Calculations on Ti₂IrCu [P4/mmm, no. 123] with PBEsol yield a mean atomic volume of 14 Å³/atom.

With PET-OMat-S (machine-learned potential), we obtain for RuPtNi₂Ge₄ [Pm, no. 6] (+0.75% biaxial strain in the (010) plane) a mean atomic volume of 15 Å³/atom.